First-principles data

1. a-Al0.7Si0.3N1.1 on GaN: dielectric-dependent PBE0 (remark: a learned potential made the glass) theoretical forbidden gap width of the dielectric 4.214 eV
2. a-Zr0.7Al0.3O1.35N0.34 on GaN: dielectric-dependent PBE0 (remark: a learned potential made the glass) theoretical forbidden gap width of the dielectric 4.483 eV
3. a-Ti0.9Ca0.1O1.9 on GaN: dielectric-dependent PBE0 (remark: a learned potential made the glass) theoretical forbidden gap width of the dielectric 4.566 eV
4. a-Hf0.7Sr0.3O1.03N0.44 on GaN: dielectric-dependent PBE0 (remark: a learned potential made the glass) theoretical forbidden gap width of the dielectric 4.280 eV
5. a-Al0.9P0.1O1.6 on GaN: dielectric-dependent PBE0 (remark: a learned potential made the glass) theoretical forbidden gap width of the dielectric 7.581 eV
6. a-Sc0.6Y0.4O0.91N0.39 on GaN: dielectric-dependent PBE0 (remark: a learned potential made the glass) theoretical forbidden gap width of the dielectric 4.013 eV
7. a-GeMgO3 on 4H-SiC: dielectric-dependent PBE0 (remark: a learned potential made the glass) theoretical forbidden gap width of the dielectric 5.931 eV
8. a-B0.8Sc0.2O1.5 on GaAs: dielectric-dependent PBE0 (remark: a learned potential made the glass; this method failed its lab check) theoretical forbidden gap width of the dielectric 8.784 eV
9. a-Sc0.7Mg0.3O1.35 on 1L-WS2: dielectric-dependent PBE0 (remark: a learned potential made the glass; this method failed its lab check) theoretical forbidden gap width of the dielectric 5.845 eV
10. amorphous Mg0.7Hf0.3O0.95N0.24 on Si: dielectric-dependent PBE0 (remark: a learned potential made the glass; this method failed its lab check) theoretical forbidden gap width of the dielectric 4.646 eV
11. amorphous Ga2Si2O7 on Ge: dielectric-dependent PBE0 (remark: a learned potential made the glass; this method failed its lab check) theoretical forbidden gap width of the dielectric 6.837 eV
12. a-Sc0.9Hf0.1O1.55 on Si: dielectric-dependent PBE0 (remark: a learned potential made the glass; this method failed its lab check) theoretical forbidden gap width of the dielectric 5.847 eV
13. amorphous MgSiO3 on Ge7Sn: dielectric-dependent PBE0 (remark: a learned potential made the glass; this method failed its lab check) theoretical forbidden gap width of the dielectric 7.861 eV
14. a-Al0.6Mg0.4O1.3 on 4H-SiC: dielectric-dependent PBE0 (remark: a learned potential made the glass) theoretical forbidden gap width of the dielectric 6.853 eV
15. a-Hf0.7Si0.3O1.71N0.19 on 4H-SiC: dielectric-dependent PBE0 (remark: a learned potential made the glass) theoretical forbidden gap width of the dielectric 6.130 eV
16. a-Y0.7Al0.3O1.29N0.14 on 4H-SiC: dielectric-dependent PBE0 (remark: a learned potential made the glass) theoretical forbidden gap width of the dielectric 5.082 eV